{"formula": "monoclinic Ni3GeO5", "sg": "P21/c, #14", "xc": "r²SCAN+U", "formation enthalpy [eV/atom]": -1.47}
{"formula": "cubic ZnTi2Te4 (zinc titanium telluride)", "sg": "Fd-3m, #227", "xc": "r2SCAN meta-GGA", "formation enthalpy [eV/atom]": -0.74}
{"formula": "tetragonal NiMnCrNbTi", "sg": "P4mm, #99", "xc": "r2SCAN meta-GGA", "formation enthalpy [eV/atom]": -0.11}
{"formula": "monoclinic ZrY2GeSe6", "sg": "P21/m, #11", "case": "ISPIN = 1", "xc": "r²SCAN+rVV10", "formation enthalpy [eV/atom]": -1.55}
{"formula": "rhombohedral In7P5S3", "sg": "R3m, #160", "xc": "r²SCAN+rVV10", "formation enthalpy [eV/atom]": -0.45}
{"formula": "tetragonal SrGa2Se4 (strontium gallium selenide)", "sg": "I422, #97", "xc": "r²SCAN+rVV10", "formation enthalpy [eV/atom]": -1.22}
{"formula": "IrSiO4", "sg": "Pmma", "xc": "r2SCAN meta-GGA", "formation enthalpy [eV/atom]": -1.68}
{"formula": "monoclinic BaLaO2 (barium lanthanum oxide)", "sg": "C2/m, #12", "xc": "r2SCAN meta-GGA", "formation enthalpy [eV/atom]": -2.90}
{"formula": "Ca3C3Te", "sg": "P-6m2", "xc": "r²SCAN+rVV10", "formation enthalpy [eV/atom]": -0.64}
{"formula": "Mn4Ge", "sg": "C2/m", "xc": "r2SCAN meta-GGA", "formation enthalpy [eV/atom]": 0.01}
{"formula": "cubic Ba2YMoO6 (barium yttrium molybdenum oxide)", "sg": "Fm-3m, #225", "xc": "r2SCAN meta-GGA", "formation enthalpy [eV/atom]": -3.08}
{"formula": "tetragonal InO (indium oxide)", "sg": "I4/mmm, #139", "xc": "r2SCAN meta-GGA", "formation enthalpy [eV/atom]": -1.55}
{"formula": "triclinic LaPd2VO6 (lanthanum palladium vanadium oxide)", "sg": "P-1, #2", "xc": "r2SCAN meta-GGA", "formation enthalpy [eV/atom]": -2.09}
{"formula": "orthorhombic Ti-Au compound TiAu4", "sg": "Pnma, #62", "xc": "r2SCAN meta-GGA", "formation enthalpy [eV/atom]": -0.30}
{"formula": "orthorhombic BiOsO4 (bismuth osmium oxide)", "sg": "Pnna, #52", "xc": "r2SCAN meta-GGA", "formation enthalpy [eV/atom]": -1.23}
{"formula": "AgMg2F6", "sg": "P42/mnm", "xc": "HSE06 hybrid DFT", "formation enthalpy [eV/atom]": -2.81}
{"formula": "orthorhombic SnPbCa2Sr4O2", "sg": "Cmmm, #65", "xc": "r²SCAN+rVV10", "formation enthalpy [eV/atom]": -1.73}
{"formula": "monoclinic Cd3Se2S", "sg": "Cc, #9", "xc": "HSE06+D3", "formation enthalpy [eV/atom]": -0.70}
{"formula": "monoclinic Ca3Co2O5 (calcium cobalt oxide)", "sg": "C2, #5", "xc": "r²SCAN+U", "formation enthalpy [eV/atom]": -2.38}
{"formula": "tetragonal ThFe2Ge2 (thorium iron germanide)", "sg": "I4/mmm, #139", "xc": "r2SCAN meta-GGA", "formation enthalpy [eV/atom]": -0.42}
{"formula": "triclinic MoTcBr7 (molybdenum technetium bromide)", "sg": "P1, #1", "xc": "r²SCAN+rVV10", "formation enthalpy [eV/atom]": -0.63}
{"formula": "hexagonal CrAs (chromium arsenide)", "sg": "P63/mmc, #194", "xc": "r²SCAN+rVV10", "formation enthalpy [eV/atom]": -0.41}
{"formula": "orthorhombic La2In3N5 (lanthanum indium nitride)", "sg": "Cmc21, #36", "xc": "r2SCAN meta-GGA", "formation enthalpy [eV/atom]": -0.64}
{"formula": "orthorhombic Mo4Si (molybdenum silicide)", "sg": "Cmmm, #65", "xc": "r2SCAN meta-GGA", "formation enthalpy [eV/atom]": -0.14}